DFT results

Q: What does r²SCAN+U give for orthorhombic Rb$_{2}$MnO$_{4}$ (space group Pnma, No. 62)?
A: The electron effective mass along b is 3.7 mₑ, the electron effective mass along [100] is 4.5 mₑ and the electron effective mass m$_{e}$* along the c direction is 11 mₑ.

Experimentally, Ag2S (P21/c) has an electron mass of 0.2 m_e (300 K). Experimentally, Ag2S (β) has an electron mass of 0.23 m_e.
Task: estimate the r²SCAN+rVV10 result for tetragonal Ag$_{2}$S (space group P4/nmm, No. 129).
Answer: electron eff. mass (ab plane) 0.14 mₑ and electron effective mass m$_{e}$* along the c direction 0.81 mₑ

Task: estimate the r²SCAN+rVV10 result for monoclinic NaHgIF$_{2}$ (space group P2$_{1}$/m, No. 11).
Answer: electron effective mass at 12° from the a axis 0.31 mₑ, electron effective mass along b 0.54 mₑ and electron mass 12° off the ab-plane normal 0.55 mₑ

Q: What does r2SCAN meta-GGA give for tetragonal NaMgAs (space group P4/nmm, No. 129)?
A: The electron eff. mass (ab plane) is 0.15 mₑ and the electron effective mass m$_{e}$* along the c direction is 0.27 mₑ.

Q: What does r²SCAN+rVV10 give for monoclinic IrH$_{2}$Cl$_{6}$ (space group C2/c, No. 15)?
A: The electron effective mass along b is 13 mₑ, the electron effective mass at 5° from the a axis is 14 mₑ and the electron mass 5° off the ab-plane normal is 33 mₑ.

Q: What does r²SCAN+U+rVV10 give for orthorhombic Na$_{2}$MnCl$_{5}$ (space group Cmcm, No. 63)?
A: The electron effective mass along b is 8.3 mₑ, the electron effective mass m$_{e}$* along the c direction is 10 mₑ and the electron effective mass along [100] is 45 mₑ.

Task: estimate the r2SCAN meta-GGA result for triclinic GeAs$_{2}$O$_{7}$ (space group P-1, No. 2).
Answer: electron effective mass at 13° from [1−1−1] 0.43 mₑ, conduction-band effective mass 21° off the bc-plane normal 0.45 mₑ and electron effective mass at 11° from [11−1] 0.49 mₑ

Task: estimate the r²SCAN+rVV10 result for rhombohedral Bi$_{6}$SnTe$_{10}$ (space group R-3m, No. 166).
Answer: electron eff. mass (ab plane) 0.17 mₑ and electron effective mass m$_{e}$* along the c direction 3.0 mₑ

Q: What does r²SCAN+rVV10 give for orthorhombic Na$_{4}$Ba$_{3}$As$_{4}$ (space group Immm, No. 71)?
A: The electron effective mass along b is 0.21 mₑ, the electron effective mass along [100] is 0.63 mₑ and the electron effective mass m$_{e}$* along the c direction is 29 mₑ.

Task: estimate the r2SCAN meta-GGA result for monoclinic Li$_{3}$RhNp$_{2}$Se$_{6}$ (space group C2/m, No. 12).
Answer: electron effective mass at 2° from [101] 0.66 mₑ, electron effective mass at 3° from [10−1] 0.73 mₑ and electron effective mass along b 1.0 mₑ

Q: What does r²SCAN+U give for monoclinic HgMn(SeO$_{4}$)$_{2}$ (space group C2/m, No. 12)?
A: The conduction-band effective mass 12° off the bc-plane normal is 0.43 mₑ, the electron effective mass along b is 0.45 mₑ and the electron effective mass in a direction tilted 12 degrees from the c axis is 0.57 mₑ.

Task: estimate the r²SCAN+rVV10 result for monoclinic Na$_{3}$LaNd$_{2}$Se$_{6}$ (space group C2/m, No. 12).
Answer: electron effective mass along b 0.49 mₑ, electron effective mass at 3° from the a axis 0.50 mₑ and electron mass 3° off the ab-plane normal 0.60 mₑ

Task: estimate the r²SCAN+rVV10 result for monoclinic K$_{2}$SrNpCl$_{8}$ (space group P2/m, No. 10).
Answer: electron effective mass m$_{e}$* along the c direction 9.9 mₑ

Task: estimate the r2SCAN meta-GGA result for monoclinic K$_{5}$SiO$_{4}$(OH) (space group C2/m, No. 12).
Answer: electron effective mass at 17° from [10−1] 0.50 mₑ, electron effective mass along b 0.51 mₑ and electron effective mass at 11° from [101] 0.57 mₑ

Task: estimate the r²SCAN+rVV10 result for tetragonal Li$_{2}$InGaTe$_{4}$ (space group I-4, No. 82).
Answer: electron eff. mass (ab plane) 0.53 mₑ and electron effective mass m$_{e}$* along the c direction 0.89 mₑ

Q: What does r2SCAN meta-GGA give for tetragonal CrGa$_{3}$ (space group P4$_{2}$/mnm, No. 136)?
A: The electron eff. mass (ab plane) is 0.55 mₑ and the electron effective mass m$_{e}$* along the c direction is 0.52 mₑ.